| formula | symmetry | functional | ⟨d_NN⟩ (Cu site, 8-fold coordination) [Å] |
|---|---|---|---|
| monoclinic CuAg₂Sn₄ | C2/m | r2SCAN | 2.736 |